Compound & Space group & Case & Theory & Remark & Result \\
\hline
Mn2FeGa & F-43m & (110) surface, 4.0 Å film & DFT-PBEsol & - & average nearest-neighbor distance 2.424 Å; distance between the top and bottom atomic planes of the slab 2.735 Å; shortest interatomic distance 2.408 Å \\
(110)-oriented monoclinic PdIrSi$_2$ surface & P2$_1$/m & 8.8 Å thick layer & DFT-r2SCAN & - & average nearest-neighbor distance 2.356 Å; distance between the top and bottom atomic planes of the slab 7.992 Å; shortest interatomic distance 2.256 Å \\
(100)-oriented orthorhombic PtVB surface & Cmcm & 9.3 Å thick layer & DFT-r2SCAN & - & average nearest-neighbor distance 2.053 Å; distance between the top and bottom atomic planes of the slab 7.719 Å; shortest interatomic distance 1.720 Å \\
(100)-oriented tetragonal PtZr$_2$Ge$_2$ surface & P4/mbm & 13.1 Å thick layer & DFT-r2SCAN & - & average nearest-neighbor distance 2.626 Å; distance between the top and bottom atomic planes of the slab 12.08 Å; shortest interatomic distance 2.487 Å \\
(010)-oriented beta-silver gallium oxide surface & - & 10.6 Å thick layer & DFT-HSE06 & - & average nearest-neighbor distance 1.931 Å; distance between the top and bottom atomic planes of the slab 9.614 Å; shortest interatomic distance 1.751 Å \\
(10$\bar{1}$0)-oriented hexagonal Al$_3$IrHf$_3$Si$_2$ surface & P$\bar{6}$2m & 17.0 Å thick layer & DFT-r2SCAN & - & average nearest-neighbor distance 2.596 Å; distance between the top and bottom atomic planes of the slab 15.72 Å; shortest interatomic distance 2.506 Å \\
(10$\bar{1}$0)-oriented hexagonal In$_3$PdRh$_2$Y$_3$ surface & P$\bar{6}$2m & 12.9 Å thick layer & DFT-r2SCAN & - & average nearest-neighbor distance 2.803 Å; distance between the top and bottom atomic planes of the slab 11.43 Å; shortest interatomic distance 2.736 Å \\
(010)-oriented monoclinic GaCdAgTe$_3$ surface & Cm & 4.4 Å thick layer & DFT-HSE06 & - & average nearest-neighbor distance 2.620 Å; distance between the top and bottom atomic planes of the slab 2.922 Å; shortest interatomic distance 2.538 Å \\
(010)-oriented monoclinic TaLaCa$_2$O$_6$ surface & C2/m & 5.9 Å thick layer & DFT-HSE06 & - & average nearest-neighbor distance 2.074 Å; distance between the top and bottom atomic planes of the slab 4.753 Å; shortest interatomic distance 1.834 Å \\
(11$\bar{2}$0)-oriented rhombohedral HgMnRb$_2$Cl$_6$ surface & R$\bar{3}$ & 10.9 Å thick layer & DFT-HSE06 & not the ground state & average nearest-neighbor distance 2.547 Å; distance between the top and bottom atomic planes of the slab 10.86 Å; shortest interatomic distance 2.316 Å \\
(100)-oriented tetragonal AlGa$_2$Zr surface & I$\bar{4}$m2 & 3.9 Å thick layer & DFT-r2SCAN & - & average nearest-neighbor distance 2.658 Å; distance between the top and bottom atomic planes of the slab 2.175 Å; shortest interatomic distance 2.616 Å \\
monoclinic TaZr$_2$Se$_6$ & C2/m & nanosheet, N = 2 layers & r2SCAN+D3(BJ) & - & average nearest-neighbor distance 2.633 Å; thickness between the outermost atoms 9.605 Å; average layer spacing d$_{avg}$ 6.355 Å \\
(010)-oriented monoclinic CdPb$_5$Se$_6$ surface & C2/m & 6.4 Å thick layer & DFT-r2SCAN & - & average nearest-neighbor distance 2.913 Å; distance between the top and bottom atomic planes of the slab 4.068 Å; shortest interatomic distance 2.827 Å \\
(11$\bar{2}$0)-oriented hexagonal CuAuY$_2$Si$_2$ surface & P$\bar{6}$m2 & 4.2 Å thick layer & DFT-r2SCAN & - & average nearest-neighbor distance 2.554 Å; distance between the top and bottom atomic planes of the slab 2.328 Å; shortest interatomic distance 2.335 Å \\
(001)-oriented monoclinic VNiO$_4$ surface & C2/m & 12.0 Å thick layer & DFT-r2SCAN & - & average nearest-neighbor distance 1.760 Å; distance between the top and bottom atomic planes of the slab 10.66 Å; shortest interatomic distance 1.622 Å \\
CaGe$_3$ & - & (101) surface slab, thickness ~13 Å, Ga replacing the outermost Ge atoms & DFT-PBEsol & - & average nearest-neighbor distance 2.731 Å; thickness between the outermost atoms 11.82 Å; substituent–host nearest-neighbor distance in the film 2.666 Å \\